Computed values

When Rh5Pt [P4/mmm] is calculated with PET-OMAD-S (machine-learned potential), the average volume per atom is 14 Å3/atom. We ran LDA on Ge1 O3 Zn1 [Amm2, No. 38] (+2% uniaxial strain along [010]) and found that its elastic strain energy is 3.621 meV/atom and its uniaxial stress (tension positive) is 4.293 GPa. When Hg2 S1 Se1 [P3m1, No. 156] is calculated with PET-OMat-S (machine-learned potential) (remark: without LO-TO splitting), the maximum zone-center phonon frequency (no LO-TO splitting) is 223 cm⁻¹. When Mo1 N4 Ti1 Zr2 [Cmmm, No. 65] is calculated with MACE-MPA-0 (machine-learned potential), the minimum optical phonon frequency ω_min at the Γ point (imaginary modes negative) is -60.56 cm⁻¹. When As2 Ca1 O6 [P-31m, No. 162] is calculated with HSE06, the computed band-gap energy is 5.7 eV. We ran rVV10 on ZrCo2Al [I4/mmm] and found that its density of states N(E) averaged over approximately E_F ± 0.4 eV is 0.530 states/eV per atom, its near-E_F spin polarization is 48.36 % and its largest local magnetic moment (spin contribution) is 0.610 μ_B. We ran TPSS on Ir1 Ti1 [Cmmm, No. 65] and found that its density of states N(E) averaged over approximately E_F ± 0.4 eV is 0.779 states/eV per atom. When Cr1 V7 [I4/mmm, No. 139] (+3% biaxial strain in the (001) plane) is calculated with r2SCAN-L, the average volume per atom is 13 Å3/atom.